DFT results

- Y₂C₃N₆ [R3̄c, No. 167], Zr replacing Y (Zr_Y): r2SCAN with HSE06 band edges transition level above valence band (+1/0) 3.86 eV, transition level below conduction band (+1/0) 1.36 eV, transition level above valence band (0/-1) 4.15 eV, transition level below conduction band (0/-1) 1.08 eV, transition level above valence band (-1/-2) 4.71 eV, transition level below conduction band (-1/-2) 0.51 eV
- HfI₄ (hafnium iodide) [C2/c, No. 15], Te replacing I (Te_I), 8f (0.17, 0.12, 0.37), growth conditions giving the lowest defect formation energy: r2SCAN+rVV10 with HSE06 band edges formation energy with Fermi level in mid gap 1.24 eV
- MoBiO₄F [C2/m, No. 12], (001)-oriented surface, outermost layer Bi, subsurface O₂F, from the bulk band edges: HSE06 ionization potential 7.52 eV
- Sr2NbN3 [C2/c], interstitial Nb: r2SCAN with HSE06 band edges unpaired electrons (charge +5) 0.00, unpaired electrons (charge +3) 0.00, unpaired electrons (charge +2) 1, unpaired electrons (charge 0) 1, unpaired electrons (charge -1) 0.00
- monoclinic ZnSiO₃ pyroxene, F replacing O (F_O), Wyck. 8f, x/a = 0.12, y/b = 0.26, z/c = 0.13: r2SCAN with HSE06 band edges emission width at 300 K (hole capture at charge 0) 0.76 eV
- Zn4P6ON12 [I-43m], Pm on Zn's site: r2SCAN with HSE06 band edges (remark: further charges may be stable) zero phonon line (hole capture at charge 0) 3.89 eV, relaxation energy (hole capture at charge 0) 1.26 eV, mean phonon energy (hole capture at charge 0) 52 meV, lower bound on the Huang Rhys factor (hole capture at charge 0) 24.2, classical barrier to nonradiative capture (hole capture at charge 0) 1.38 eV, emission peak if radiative (hole capture at charge 0) 2.63 eV
- InAsO4·H2O [P-1], (010) surface, ending in O over H: r2SCAN tensile surface stress averaged over directions 1.0 N/m
- ZnAl2Te4 [I-4], In on Zn's site: HSE06 (remark: further charges may be stable) transition level above valence band (+1/-1) 1.86 eV, transition level below conduction band (+1/-1) 0.59 eV